DFT results

Task: estimate the r2SCAN+SOC result for barium strontium indium oxide (Ba₂SrInO) (P4/mmm).
Answer: average DOS within approximately ±0.4 eV of the Fermi level 0.597 states/eV per atom

Q: What does DFT (r2SCAN) give for In_Zn in Ta-Mo-Zn compound Ta₂MoZn (P4/mmm) (1 in 8)?
A: The average DOS within approximately ±0.4 eV of the Fermi level is 0.434 states/eV per atom.

Task: estimate the rVV10 result for manganese telluride (MnTe₂) (P3̄m1).
Answer: average DOS within approximately ±0.4 eV of the Fermi level 0.649 states/eV per atom, spin polarisation of the electronic states near the Fermi level 0.00 % and maximum local spin moment 3.319 μ_B
Experiment gives MnTe2 (pyrite, Pa-3) an ordered moment of 5 μB (for Mn).

Task: estimate the r2SCAN+D3(BJ)-ATM result for a neutral Zr-on-Ag antisite in Zr2AgAl (P4/mmm) (32-atom cell).
Answer: average DOS within approximately ±0.4 eV of the Fermi level 0.742 states/eV per atom

Q: What does DFT (r2SCAN) give for Cd_Au (site 2 of 2) in Ta-Au compound TaAu₄ (C2/m) (1 in 24)?
A: The average DOS within approximately ±0.4 eV of the Fermi level is 0.595 states/eV per atom.

Q: What does SOGGA give for the Ni-Cu-Al compound NiCuAl₂ (Cm)?
A: The average DOS within approximately ±0.4 eV of the Fermi level is 0.537 states/eV per atom.

Q: What does DFT (r2SCAN) give for a neutral Ag-on-La antisite in LaAg5 (F-43m) (24-atom cell)?
A: The average DOS within approximately ±0.4 eV of the Fermi level is 0.426 states/eV per atom.

Q: What does HSE12 give for S substituting for Te in V2Te (P4/nmm) (1 in 8)?
A: The average DOS within approximately ±0.4 eV of the Fermi level is 0.452 states/eV per atom.

Q: What does rMS-RPBEl give for Ta4NiP (P4/mcc)?
A: The average DOS within approximately ±0.4 eV of the Fermi level is 0.708 states/eV per atom.

Q: What does hybrid DFT (HSE06) give for v_Ta[0] (site 3 of 7) in Ta-Nb compound Ta₁₃Nb₃ (Amm2) (32-atom cell) (remark: doubtful)?
A: The average DOS within approximately ±0.4 eV of the Fermi level is 0.959 states/eV per atom.

Q: What does hybrid DFT (HSE06) give for Ca3PdZn8 (C2/m)?
A: The average DOS within approximately ±0.4 eV of the Fermi level is 0.360 states/eV per atom.

Task: estimate the TASK result for Ta3V2N5 (P-6m2).
Answer: average DOS within approximately ±0.4 eV of the Fermi level 0.076 states/eV per atom

Task: estimate the vdW-DF-cx result for Au substituting for Rh (site 1 of 3) in Zr3MoRh2 (P-3m1) (1 in 12).
Answer: average DOS within approximately ±0.4 eV of the Fermi level 0.625 states/eV per atom

Task: estimate the DFT (r2SCAN) result for PdAu7 (Fm-3m).
Answer: average DOS within approximately ±0.4 eV of the Fermi level 0.284 states/eV per atom

Task: estimate the rVV10 result for P_Se (site 6 of 7) in Hf₃Zr₂Se₇Te₃ (P3m1) (1 in 21).
Answer: average DOS within approximately ±0.4 eV of the Fermi level 0.222 states/eV per atom

Q: What does hybrid DFT (HSE06) give for the Ag-Al compound Ag₇Al (Fm3̄m) (remark: doubtful)?
A: The average DOS within approximately ±0.4 eV of the Fermi level is 0.199 states/eV per atom.

Q: What does DFT-PBEsol give for Sc3Pt2Al (C2/m)?
A: The average DOS within approximately ±0.4 eV of the Fermi level is 0.626 states/eV per atom.

Q: What does hybrid DFT (HSE06) give for Ti_Cu in θ-Al₂Cu (I4/mcm) (12.5% Ti)?
A: The average DOS within approximately ±0.4 eV of the Fermi level is 0.317 states/eV per atom.

Task: estimate the hybrid DFT (HSE06) result for a neutral Fe vacancy in LiFePb2O6 (R3) (40-atom cell) (remark: doubtful: the cells may be in different spin or electronic states, so their differences needn't come from the stated change).
Answer: average DOS within approximately ±0.4 eV of the Fermi level 0.000 states/eV per atom, total spin magnetic moment of the cell 6 μ_B and maximum local spin moment 1.800 μ_B

Q: What does SOGGA give for B_C (next to 3 Ti and 3 Zr) in zirconium titanium vanadium carbide (Zr₂Ti₂VC₅) (R3̄m) (1 in 20)?
A: The average DOS within approximately ±0.4 eV of the Fermi level is 0.273 states/eV per atom.

Q: What does DFT (r2SCAN) give for In_Co in PtCoO₂ delafossite (1 in 7)?
A: The average DOS within approximately ±0.4 eV of the Fermi level is 0.158 states/eV per atom.

Q: What does MVS give for Cd_Co (12-fold site) in gamma′-Co₄N (1 in 32)?
A: The average DOS within approximately ±0.4 eV of the Fermi level is 0.895 states/eV per atom, the spin polarisation of the electronic states near the Fermi level is -85.78 % and the maximum local spin moment is 2.034 μ_B.

Q: What does r2SCAN+D3(BJ)-ATM give for a neutral Pt interstitial in Ir2Pt6GeSi7 (Pm) (32-atom cell)?
A: The average DOS within approximately ±0.4 eV of the Fermi level is 0.191 states/eV per atom.

Task: estimate the DFT (r2SCAN) result for As substituting for Si in CaAl2Si2 (P63/mmc) (1 in 12).
Answer: average DOS within approximately ±0.4 eV of the Fermi level 0.143 states/eV per atom